First-principles data

[PBEsol] Co, (111)-oriented slab, about 10 Å thick, with Cu for the outermost Co: net magnetization = 0.96 Bohr magnetons per atom